First-principles data

According to HSEsol, tetragonal Mg8Hg16Cd7GeS32 (I-42m, no. 121) has a ΔE_f of -0.7 eV atom⁻¹.

At the r2SCAN level, langasite-type BTGS shows a shear modulus G of 49 GPa and an E of 126 GPa.

According to r2SCAN, triclinic Bi8In4CrNb3O28 (P1, no. 1) has a shear modulus G of 40 GPa and an E of 105 GPa.

At the r2SCAN level, tetragonal BaAuZn2Ge (I4mm, no. 107) shows a magnetic moment of 0.0 Bohr magnetons per atom.

At the r2SCAN+rVV10 level, PtTl (P6/mmm) shows a calculated density of 15.43 g/cm3, a formation energy ΔE_cp relative to the most competing phases of 22 meV/atom, a cohesion energy of 4.39 eV atom⁻¹ and an electronic density of states at the Fermi level N(E_F) of 0.26 per eV per atom.

At the RPBE level, orthorhombic La2Zn3Ga5 (Ibam, no. 72) shows a ΔE_H (RPBE) of -0.079 eV, a RPBE adsorption energy of CO of -0.45 eV and a RPBE adsorption energy difference ΔE_H − ΔE_CO of 0.37 eV.

At the r2SCAN+rVV10 level, Ag3NSeO3 (R3c) shows a magnetic moment of 0.0 Bohr magnetons per atom.

At the r2SCAN+rVV10 level, cubic Pb3GeTe4 (Pm-3m, no. 221) shows a calculated density of 7.70 g/cm3, a formation energy ΔE_cp relative to the most competing phases of 64 meV/atom and a cohesion energy of 3.24 eV atom⁻¹.

According to r2SCAN, tetragonal Cu16Zn8Sn7ReS32 (I-4, no. 82) has a shear modulus G of 32 GPa and an E of 85 GPa.

At the r2SCAN level, the (010) surface of Cu2ZnSiSe3S (Cm) (remark: on (010), C next to Cu and Zn, H to Se) shows an E_ads(dissociated CH4, adjacent fragments, r2SCAN) of 1.04 eV.

According to r2SCAN, the (120) surface of Cu8ScGa7O16 (C2/m) has a surface energy of 0.8 J/m2.

Experiment gives Ir3Si2 (hexagonal, P63/mmc) a density of 15.22 g/cm³. At the LDA level, trigonal Ir3Si2 (P-3m1, no. 164) shows a calculated density of 15.24 g/cm3, a formation energy ΔE_cp relative to the most competing phases of -50 meV/atom and an electronic density of states at the Fermi level N(E_F) of 0.20 per eV per atom.

According to r2SCAN+rVV10, Sr2PaO4 (Pbam) has an elongation of the equilibrium crystal shape of 1.13, a flatness of the crystal's equilibrium form of 1.096, a dominant facet family's share of the equilibrium crystal shape (ECS) area of 47 %, a surface energy weighted by Wulff facet area fractions of 0.88 J/m2, a formation energy of a 5-nanometer particle of -3.318 eV atom⁻¹ and a sphericity of the Wulff shape of 0.93.

At the HSE06+TS (on r2SCAN+rVV10's structures) level, orthorhombic VSe5 (Cmcm, no. 63) (scheme: MBD-FI, parts: layers) shows an E_exf (HSE06+TS) of 18.8 meV/Å².

In experiments on Tl2Se (phase not stated), the formation enthalpy is -22.12 kcal/mol (298 K). At the rev-vdW-DF2 level, trigonal thallium(I) selenide (Tl2Se) (P-3m1, no. 164) shows a ΔE_f of -0.3 eV atom⁻¹.

According to r2SCAN+U, Ba5Y8Mn4O21 (I4/m) (gap: HSE06, wavelength: 589, thickness: 500) has a computed Kane energy parameter of the lowest vertical band-to-band transition of 0.00 eV.

According to r2SCAN+D4, NbTe5 (Cmcm) has a shear modulus G of 9 GPa and an E of 23 GPa.

As measured, HgTe (F-43m) has an ionisation energy of 5.5 eV (photoelectric threshold) and an electron affinity of 5.5 eV. According to HSE06, as a correction to r2SCAN+rVV10, the (10-10) surface of HgTe (P3221) has a HSE06 depth of the valence band maximum below the vacuum level of 4.95 eV and an E_vac − E_C (HSE06) of 4.11 eV.

According to evGW0 from r2SCAN, BeP2 (C2/c) has a minimum direct band gap (evGW0) of 1.98 eV.

According to r2SCAN, orthorhombic YPtGa (Pnma, no. 62) has a calculated density of 10.07 g/cm3, a formation energy ΔE_cp relative to the most competing phases of -74 meV/atom, a cohesion energy of 5.42 eV atom⁻¹ and an electronic density of states at the Fermi level N(E_F) of 0.52 per eV per atom.

According to r2SCAN+rVV10, orthorhombic La5TcSn2 (Pnma, no. 62) has a calculated density of 6.82 g/cm3, a formation energy ΔE_cp relative to the most competing phases of -45 meV/atom, a cohesion energy of 4.96 eV atom⁻¹ and an electronic density of states at the Fermi level N(E_F) of 0.67 per eV per atom.

At the RPBE level, stannite Cu2HgSiTe4(0 0 1) (I-42m, no. 121) (remark: relaxed again to a volume 9% larger than its try's) shows a RPBE adsorption energy of CO of -0.46 eV.

At the r2SCAN+rVV10 level, monoclinic AgZnGaTe3(0 1 0) (Cm, no. 8) shows an E_vac − E_CBM (semilocal DFT) of 4.34 eV and a semi-local DFT ionization potential (IP) of 4.85 eV.

At the r2SCAN+rVV10 level, La2BiO2 (I4/mmm) shows a K_0 of 67 GPa.